compound; space group; method; result
SrPdCuAl; R3m; r2SCAN meta-GGA; "color coordinate L* 82; colour parameter a* 5; b* 10; chroma C* 12"
ZrTiCS; P-3m1; r2SCAN meta-GGA; "zirconium 4d occupation number per atom 3.0; band center ε_4d − EF of occupied Zr states -3.79 eV; titanium 3d occupation number per atom 2.8; band center ε_3d − EF of occupied Ti states -2.97 eV; carbon 2p occupation number per atom 3.4; band center ε_2p − EF of occupied C states -3.53 eV"
MgPt2Zn3; P6/mmm; r2SCAN meta-GGA; "Bader volume averaged over Mg sites 7.3 Å^3; Bader volume averaged over Pt sites 25.2 Å^3; Bader volume averaged over Zn sites 14.0 Å^3"
UP2O6F2; P-3m1; r²SCAN+rVV10; "NN P–O separation 1.51 Å; NN P–F separation 1.56 Å; NN U–O separation 2.24 Å"
Sr3CaY3Te8; R-3m; r²SCAN+rVV10; "ε1 at 633 nm 6.9; imaginary permittivity ε″ at 633 nm 0.42"
ScZn4Ga2; Cmmm; r2SCAN meta-GGA; "ε1 at 633 nm -0.31; imaginary permittivity ε″ at 633 nm 29"
C7H5ClN2O3; P21/c; HSE06 hybrid DFT; theoretical bandgap energy 3.5 eV
Na3In(PO4)2; C2/m; r2SCAN meta-GGA; "effective mass of electrons along the crystallographic b axis 0.46 mₑ; effective electron mass at 7° to the a direction 0.54 mₑ; electron effective mass in a direction tilted 7 degrees from the perpendicular to the ab plane 0.65 mₑ"
Au5SnSb2; P21/m; r2SCAN meta-GGA; density of states at the Fermi level 0.35 per eV per atom
AgPuH2Cl8; P-1; r²SCAN+rVV10; "zz component of the Ag electric-field-gradient tensor in its principal axis system -11.9 ×10²¹ V/m²; electric field gradient asymmetry η at the silver nucleus 0.16; zz component of the H electric-field-gradient tensor in its principal axis system 2.20 ×10²¹ V/m²; electric field gradient asymmetry η at the hydrogen nucleus 0.03; H quadrupolar coupling constant CQ (absolute value) 0.152 MHz; frequency of the uppermost H NQR line 0.115 MHz"
Sr2Mg4InGe3; P-4m2; r2SCAN meta-GGA; "unscreened Drude plasma energy 3.99 eV; minimum principal-axis bare plasma energy ħω_p,min 0.76 eV; lowest bulk plasmon energy 12.22 eV; solar absorptance of an opaque sample 50 %; luminous transmittance of a 10 nm thick film 28 %; width of the hyperbolic region 0.54 eV"
Y2Ni5Zn5; Pmmm; r2SCAN meta-GGA; "width of the hyperbolic region 0.00 eV; interband ε2 averaged over 800–2500 nm 38"